crystal  system  functional  remark  result
an extra Rh atom in organosilicate glass (SiCOH) with CH2 as a quarter of its bridges  charge 0, mean over cells' lowest sites  DD-PBE0 on r2SCAN geometries  not checked against measurements; the glass is a bond-switching model  solution energy referenced to the isolated Rh atom -1.04 eV
amorphous-phase Ta2O5  one Kr atom, lowest-energy solute site in one amorphous cell, centred 3.22 Å from the nearest atom of the solute-free host, minimum solute–host separation r(Kr–O) = 3.25 Å  r2SCAN+rVV10  not checked against measurements; a learned potential made the glass  incorporation energy relative to the isolated gas species (negative if bound) -0.37 eV; ZPE correction to the solution energy 0.01 eV